NaWO3 in Pm-3m, temperature: 1200 / PET-MAD corrected by r2SCAN, by heating in classical dynamics / temperature of its mean structure's first change of symmetry in dynamics under a potential corrected by DFT: 112 K
defect pyrochlore TlTaO₃ / PET-MAD corrected by r2SCAN, by heating in classical dynamics / temperature of its mean structure's first change of symmetry in dynamics under a potential corrected by DFT: 112 K
SrHfSiO₅ in C2/c, temperature: 1200 / PET-MAD corrected by r2SCAN, by heating in classical dynamics / temperature of its mean structure's first change of symmetry in dynamics under a potential corrected by DFT: 112 K
CsTa₃O₆(SeO₃)₂ in P3̄m1 / PET-MAD corrected by r2SCAN, by heating in classical dynamics / temperature of its mean structure's first change of symmetry in dynamics under a potential corrected by DFT: 112 K